Calculated properties

rhombohedral magnesium ruthenium iridium oxide Mg<sub>2</sub>RuIrO<sub>6</sub> (No. 146) was studied in r²SCAN, where its volumetric mass density equals 7.02 g cm⁻³, its E<sub>compound</sub> − E<sub>competing</sub> phases equals 86 meV/atom and its E<sub>coh</sub> equals 5.14 eV per atom.

A (110)-oriented surface of cubic Mg<sub>4</sub>P<sub>6</sub>N<sub>12</sub>Te (No. 217) was studied in r²SCAN, where its ionisation energy equals 4.93 eV.

A (10-14)-oriented surface of trigonal PmCu<sub>2</sub>BS<sub>4</sub> (No. 152) was studied in r²SCAN (remark: 4f levels left out), where its ionisation energy equals 5.28 eV.

Within r²SCAN, Gd2O3 (C2/m) is found to have a volumetric mass density of 8.34 g cm⁻³, an E<sub>compound</sub> − E<sub>competing</sub> phases of 31 meV/atom and an E<sub>coh</sub> of 7.00 eV per atom. In experiments on Gd2O3 (phase not stated), the density is 7.41 g/cm³ (theoretical density).

Within rev-vdW-DF2, monoclinic B<sub>2</sub>F<sub>4</sub> (No. 14) is found to have a net magnetization of 0.00 μ_B/atom.

Within r²SCAN, a (10-14)-oriented surface of ilmenite (FeTiO<sub>3</sub>) is found to have a surface formation energy of 0.91 J m-2.

Within HSE06, orthorhombic WO<sub>2</sub> (No. 62) (temperature: 300) is found to have a BTE-calculated κ<sub>latt</sub> in the direction of easiest heat flow at room temperature (DFT-HSE06) of 33.18 W/(m K), a HSE06-BTE average κ<sub>lat</sub> at room temperature with no isotope scattering of 29.96 W/(m K), a Γ<sub>4ph</sub>/Γ<sub>total</sub> of heat-carrying modes (300 K, BTE, HSE06) of 1.4 %, a phonon mean free path at 50% cumulative lattice thermal conductivity at room temperature (BTE, HSE06) of 161.4 nm, an a-axis lattice thermal conductivity at room temperature (BTE, HSE06) of 33.18 W/(m K) and a κ<sub>lat</sub> along the b axis at room temperature from the phonon Boltzmann equation in HSE06 of 32.01 W/(m K).

tetragonal cadmium gold gallium telluride Cd<sub>2</sub>AuGaTe<sub>4</sub> (No. 82) (temperature: 300) was studied in Boltzmann equation in r²SCAN+rVV10, where its average phonon linewidth-to-frequency ratio at room temperature from the Boltzmann transport equation with r2SCAN equals 8.08 %.